CaFe2O24P6Sb2(10-14) [R-3], outermost layer half a layer of O, subsurface 2 O and FeSb
functional: r2SCAN+U
occupied surface-state level above the bulk VBM: 0.44 eV
energy of the lowest unoccupied surface state below the CBM: 1.93 eV
isotropic surface stress f (tensile positive): -0.2 N/m

C6H12Ga4O18P6(10-1) [P-1], outermost layer half a layer of O, subsurface half a layer of H, half a layer of H, half a layer of O and CO
functional: r2SCAN+rVV10
occupied surface-state level above the bulk VBM: 1.26 eV
energy of the lowest unoccupied surface state below the CBM: 0.63 eV
isotropic surface stress f (tensile positive): 1.0 N/m

LaAu3F12 [R-3c], (10-11) surface, ending in F over F and F
functional: r²SCAN
occupied surface-state level above the bulk VBM: 0.55 eV
isotropic surface stress f (tensile positive): 0.4 N/m

α-O4TeV(010) [P2_1/c], outermost layer O, subsurface V, Te and O
functional: r2SCAN+U
occupied surface-state level above the bulk VBM: 0.89 eV
isotropic surface stress f (tensile positive): -0.5 N/m

InO6Sr2Ta(31-1) [C2/m], outermost layer O, subsurface O and O
functional: r²SCAN
occupied surface-state level above the bulk VBM: 0.86 eV
energy of the lowest unoccupied surface state below the CBM: 0.68 eV
isotropic surface stress f (tensile positive): 0.4 N/m

Na(H3PO4)(HSO4) [P21], (001) surface, ending in O over Na
functional: r2SCAN+rVV10
occupied surface-state level above the bulk VBM: 0.28 eV
isotropic surface stress f (tensile positive): 0.0 N/m

GeSiO4 [P3121], (01-11) surface, ending in half a plane of GeO2 over GeO2 and Si
functional: r²SCAN
occupied surface-state level above the bulk VBM: 1.05 eV
energy of the lowest unoccupied surface state below the CBM: 0.50 eV
isotropic surface stress f (tensile positive): 1.3 N/m

Ba2MgB6O12 [R-3], (01-15) surface, ending in 2 O over O
functional: r²SCAN
occupied surface-state level above the bulk VBM: 0.93 eV
energy of the lowest unoccupied surface state below the CBM: 0.44 eV
isotropic surface stress f (tensile positive): 0.5 N/m

AgInMg2Te4(001) [I-42m], outermost layer half a layer of Mg, subsurface 2 Te
functional: r2SCAN+rVV10
occupied surface-state level above the bulk VBM: 0.40 eV
isotropic surface stress f (tensile positive): 0.0 N/m

Sr3P14 [P21/c], (010) surface, ending in half a plane of SrP2 over P
functional: r²SCAN
occupied surface-state level above the bulk VBM: 0.19 eV
isotropic surface stress f (tensile positive): -0.1 N/m

K2NaMnO4 [Fddd], (111) surface, ending in O over K and MnO
functional: r2SCAN+U
occupied surface-state level above the bulk VBM: 0.60 eV
isotropic surface stress f (tensile positive): 0.0 N/m

CCaN2(010) [Pnma], outermost layer CCaN2, subsurface CCaN2
functional: r²SCAN
occupied surface-state level above the bulk VBM: 0.24 eV
energy of the lowest unoccupied surface state below the CBM: 0.64 eV
isotropic surface stress f (tensile positive): -0.1 N/m